| Formula | Symmetry | Functional | Remark | Excess enthalpy over a mechanical mixture of Immm Li2InCl3 and Immm Ag2InCl3 [meV per atom] |
|---|---|---|---|---|
| In2Ag3LiCl6 | C2 | r2SCAN | doubtful: the cell and its end members may not have kept one structure | 4.219 |